Calculated properties

Formula & System & Method & Remark & Result \\
\hline
amorphous InGaZnO4 with 6.9 OH per nm² & etch step *In + *OH + HF(g) → *In-F + H2O(g) (HF turning OH into H2O, with its F going to In), 1.16 nm² cell & r²SCAN+rVV10 & not checked against measurements; one patch of a glass that a learned potential made; the surface is metastable, as it has a lower form & pre-reaction adsorption energy, negative for a bound state -0.97 eV; ΔE (separated reactants → separated products) -0.44 eV; energy change from the separated reactants to the products as adsorbed, desorption not included -1.13 eV; ΔE$_{des}$ of the gaseous product 0.68 eV \\
a-SiO$_2$ (4.1 F/nm²) & etch step (*O)2SiF2 + H2O(g) → (*O)SiF2(OH) + *OH (H2O breaking the Si-O back bond), at the Si that starts bonded to F at 1.56, F at 1.58, O at 1.60 and O at 1.61 Å, whose 1.61 Å bond breaks, 1.45 nm² cell & r²SCAN+rVV10 & not checked against measurements; one patch of a glass that a learned potential made; one site of one small amorphous model; the surface is metastable, as it has a lower form & pre-reaction adsorption energy (negative = favorable) -0.37 eV; energy of the product state with respect to the non-interacting reactants -0.09 eV; reaction energy at the most favourable site found (product relative to separated reactants) -0.30 eV \\
pristine Rh(111) surface & etch step HF(g) → F (on 3 Rh) + H (on 3 Rh) (HF breaking its H-F bond), 0.99 nm² cell & rev-vdW-DF2//r²SCAN+rVV10 & not checked against measurements; its electronic state is in doubt; r2SCAN+rVV10's magnetism here may be an artefact & pre-reaction adsorption energy, negative for a bound state -0.17 eV; reaction energy ΔE$_r$ from the isolated reactants to the product -0.33 eV \\
H-saturated Ge(100)-(2×1) dimer surface, one H per dimer atom & reaction Ge-H* + SiMe3(NMe2) → Ge-SiMe3* + HNMe2 (ligand exchange on a hydrogen-ended surface), 1.28 nm² cell & HSE06-D3(BJ)//r²SCAN+rVV10 & not checked against measurements & adsorption energy prior to reaction, negative for binding -0.59 eV; energy of the separated products relative to the separated reactants -0.34 eV; E$_{rxn}$ with the gaseous product still adsorbed, relative to the separated reactants -0.69 eV; energy of desorption of the gaseous product 0.35 eV \\
Si(111) surface with each topmost Si atom bonded to one H atom & etch step (*Si)3Si• + CCl4(g) → (*Si)3SiCl + CCl3(g) (the dangling bond taking Cl from CCl4), 1.15 nm² cell & RPBE//r²SCAN+rVV10 & not checked against measurements & pre-reaction adsorption energy (negative = favorable) 0.24 eV; ΔE$_{rxn}$ with reactants and products at infinite separation -1.28 eV; energy of reaction from infinitely separated reactants to surface-bound products prior to desorption -1.10 eV; desorption energy E$_{des}$ of the volatile product -0.18 eV \\
pristine bixbyite In$_2$O$_3$(111) & etch step CHF3(g) → CHF2 (on 1 O) + F (on 2 In) (CHF3 breaking its C-F bond), 1.78 nm² cell & HSE06-D3(BJ)//r²SCAN+rVV10 & not checked against measurements & pre-reaction adsorption energy (negative = favorable) -0.50 eV; energy of the product state with respect to the non-interacting reactants -2.05 eV \\
fluorine-passivated wurtzite ZnO(10-10) with 11.9 fluorine atoms per nm² & ligand transfer F* + CCl4 → Cl* + CFCl3, which hands Cl to a top Zn atom (originally bonded to 4 F and 1 O), 1.34 nm² cell & rev-vdW-DF2//r²SCAN+rVV10 & not checked against measurements; the surface is metastable, as it has a lower form & pre-reaction adsorption energy, negative for a bound state -0.35 eV; energy change from the separated reactants to the products as adsorbed, desorption not included -0.27 eV; E$_{rxn}$ for the most stable form of the surface found, isolated reactants to isolated products -0.72 eV \\
clean Si(001)-(2×1) with one Ge substituted at the closest like top-layer site that is not bonded to the reaction site & reaction AsH3(g) → AsH2* + H* (dissociative adsorption) at the two atoms of one dimer (bare Si and bare Si), 2.36 nm² cell & RPBE//r²SCAN+rVV10 & not checked against measurements & adsorption energy prior to reaction, negative for binding -0.39 eV; overall reaction energy, from the separated reactants to the product -1.84 eV \\
H-covered 4H-SiC(000-1) & reaction SiH4(g) + H* → SiH3* + H2(g) (exchange with a surface group; the molecule's Si atom gives one of its own H atoms to the leaving group, and takes the surface's) at a surface C atom, 0.98 nm² cell & HSE06-D3(BJ)//r²SCAN+rVV10 with a CCSD(T) cluster correction & not checked against measurements & adsorption energy prior to reaction (negative values indicate binding) -0.21 eV; reaction energy with reactants and products at infinite separation -0.30 eV; net energy change for adsorption plus surface reaction, starting from separated reactants and excluding product desorption -0.36 eV; volatile by-product desorption energy 0.06 eV \\
β-Si$_3$N$_4$(0001) passivated by 6.0 NH$_2$ and 6.0 NH per nm² & etch step (*N)SiF3 + H2O(g) → *NH + SiF3(OH)(g) (H2O breaking the last Si-N back bond; once the site has reacted with 2 HF; the site also has a dative bond), 1.50 nm² cell & rev-vdW-DF2//r²SCAN+rVV10 & not checked against measurements; the reference surface relaxed to a lower form & pre-reaction adsorption energy, negative for a bound state -0.50 eV; ΔE (separated reactants → separated products) -0.25 eV; energy change from the separated reactants to the products as adsorbed, desorption not included -0.96 eV; ΔE$_{des}$ of the gaseous product 0.71 eV \\
fluorinated monoclinic HfO2(-111), with 18.3 F per nm² & ligand transfer F* + BBr3 → Br* + BFBr2, which hands Br to a top Hf atom (originally bonded to 5 F and 3 O), 1.31 nm² cell & ωB97M-V//r²SCAN+rVV10 & not checked against measurements; the starting site has a lower form; the surface is metastable, as it has a lower form & pre-reaction adsorption energy, negative for a bound state -0.49 eV; E$_{rxn}$ for the most stable form of the surface found, isolated reactants to isolated products -0.29 eV \\
bare Al(111) & reaction Ru(dmbd)(CO)3 → Ru(dmbd)(CO)2* + CO* (dissociative adsorption; dmbd = 2,3-dimethylbutadiene), 1.10 nm² cell & RPBE//r²SCAN+rVV10 & not checked against measurements & adsorption energy prior to reaction, negative for binding 0.82 eV; overall reaction energy, from the separated reactants to the product 1.10 eV; reaction energy relative to the separated reactants, product at the best site found 0.99 eV \\
H-terminated Si$_{0.75}$Ge$_{0.25}$(001)-(2×1) apart from the reaction site, pseudomorphically strained to Si (−1.0%) & reaction B2H6(g) → BH3* + BH3(g) (dissociative adsorption) at the two atoms of one dimer (bare Si and bare Si), 2.36 nm² cell & ωB97M-V//r²SCAN+rVV10 & not checked against measurements; one random arrangement of the alloy & adsorption energy prior to reaction, negative for binding -0.36 eV; energy of the separated products relative to the separated reactants -0.24 eV \\
adsorbate-free AlN(10-10) & etch step PF3(g) → F (on 1 Al) + PF2 (on 1 Al and 1 N) (PF3 breaking its P-F bond), 0.93 nm² cell & RPBE//r²SCAN+rVV10 & not checked against measurements & pre-reaction adsorption energy (negative = favorable) -0.26 eV; energy of the product state with respect to the non-interacting reactants -2.58 eV \\
clean TiO$_2$(110) (rutile) & etch step *TiBr + HBr(g) → *TiBr-Br + H (on 1 O) (HBr splitting its H-Br bond; once the site has reacted with 1 HBr), 1.15 nm² cell & rev-vdW-DF2//r²SCAN+rVV10 & not checked against measurements; sensitive to the slab's thickness & pre-reaction adsorption energy, negative for a bound state -0.28 eV \\
OH-terminated β-Ga$_2$O$_3$(010) with 5.8 terminal OH/nm² plus 5.8 bridging OH/nm² & reaction O-H* + InCp → O-In* + CpH (first ligand exchange), 1.37 nm² cell & ωB97M-V//r²SCAN+rVV10 & not checked against measurements & adsorption energy prior to reaction, negative for binding -0.75 eV; energy of the separated products relative to the separated reactants -0.53 eV; energy of reaction from isolated reactants to isolated products, at the best site identified -0.64 eV; E$_{rxn}$ with the gaseous product still adsorbed, relative to the separated reactants -0.98 eV; energy of desorption of the gaseous product 0.45 eV \\